Calculated properties

Within GGA-PBE, AgCuIn (I4mm) (+1% uniaxial strain along [001]) is found to have a near-Fermi-level density of states (DOS, window half-width ≈ 0.2 eV) of 0.254 states/eV per atom and a mean magnitude of the group velocity on the Fermi surface of 11.89 10⁵ m/s. EuGeN2 (P3m1) (+2.4% uniaxial strain along [1-100]) was studied in GGA-PBEsol (remark: doubtful), where its near-Fermi-level density of states (DOS, window half-width ≈ 0.2 eV) equals 0.885 states/eV per atom and its spin polarization near the Fermi level equals 86.51 %. Within GGA-PBEsol, HoOs2Sn2 (I4/mmm) is found to have a near-Fermi-level density of states (DOS, window half-width ≈ 0.2 eV) of 1.485 states/eV per atom, a spin polarization near the Fermi level of -46.42 % and a highest spin magnetic moment among all atomic sites of 3.544 μB. Si2GeSn (P3m1) (+1% uniaxial strain along [0001]) was studied in GGA-PBEsol, where its near-Fermi-level density of states (DOS, window half-width ≈ 0.2 eV) equals 0.101 states/eV per atom. WRu (P4/mmm) was studied in GGA-PBEsol, where its near-Fermi-level density of states (DOS, window half-width ≈ 0.2 eV) equals 0.941 states/eV per atom and its mean magnitude of the group velocity on the Fermi surface equals 6.281 10⁵ m/s. θ-Al2Cu (I4/mcm) was studied in GGA-PBEsol, where its near-Fermi-level density of states (DOS, window half-width ≈ 0.2 eV) equals 0.339 states/eV per atom, its Drude plasma energy ħω_p averaged over directions equals 8.802 eV, its basal-plane Drude plasma energy ħω_p equals 8.644 eV, its c-axis Drude plasma frequency equals 9.110 eV, its mean ρ_0 × λ over crystal directions equals 7.477 10⁻¹⁶ Ω m² and its resistivity–mean free path product in the basal plane equals 7.898 10⁻¹⁶ Ω m². AuAg7InSn (Pm) (-0.8% uniaxial strain along [001]) was studied in GGA-PBEsol, where its near-Fermi-level density of states (DOS, window half-width ≈ 0.2 eV) equals 0.306 states/eV per atom, its elastic strain energy equals 0.305 meV/atom and its σ_uniaxial (tensile > 0) equals -0.640 GPa. HfTiNb2N4 (Pmm2) (+1.5% biaxial strain in the (001) plane, other dimensions held) was studied in GGA-PBEsol, where its near-Fermi-level density of states (DOS, window half-width ≈ 0.2 eV) equals 0.440 states/eV per atom, its elastic strain energy equals 10.04 meV/atom and its mean in-plane stress σ_∥ (positive = tensile) equals 10.22 GPa. Au4InAg (R3) was studied in PBE+D3(BJ), where its near-Fermi-level density of states (DOS, window half-width ≈ 0.2 eV) equals 0.292 states/eV per atom. CuSnZn2O4 (C2/m) (+0.75% biaxial strain in the (001) plane) was studied in GGA-PBE, where its near-Fermi-level density of states (DOS, window half-width ≈ 0.2 eV) equals 0.209 states/eV per atom, its elastic strain energy equals 0.475 meV/atom and its mean in-plane stress σ_∥ (positive = tensile) equals 0.960 GPa. Zr2CN (R-3m) was studied in r²SCAN, where its near-Fermi-level density of states (DOS, window half-width ≈ 0.2 eV) equals 0.240 states/eV per atom and its mean magnitude of the group velocity on the Fermi surface equals 8.523 10⁵ m/s. CoFe (P-6m2) was studied in r²SCAN (remark: doubtful), where its near-Fermi-level density of states (DOS, window half-width ≈ 0.2 eV) equals 1.776 states/eV per atom and its mean magnitude of the group velocity on the Fermi surface equals 2.464 10⁵ m/s. CeMg2Si2-type BaPd2As2 was studied in SCAN, where its near-Fermi-level density of states (DOS, window half-width ≈ 0.2 eV) equals 0.372 states/eV per atom. Within r2SCAN+D3(BJ), NbPtSSe3 (P3m1) (on the lattice of VPtSSe3) is found to have a near-Fermi-level density of states (DOS, window half-width ≈ 0.2 eV) of 0.474 states/eV per atom. IrPt2NiSi4 (Pm) (at 16 GPa) was studied in GGA-PBE, where its near-Fermi-level density of states (DOS, window half-width ≈ 0.2 eV) equals 0.238 states/eV per atom. Within DFT-LDA, CoCuC2 (Amm2) (at 4.5 GPa) (remark: doubtful: the run may have ended in a false, metastable or unconverged electronic or spin state) is found to have a near-Fermi-level density of states (DOS, window half-width ≈ 0.2 eV) of 0.563 states/eV per atom and a mean magnitude of the group velocity on the Fermi surface of 3.002 10⁵ m/s.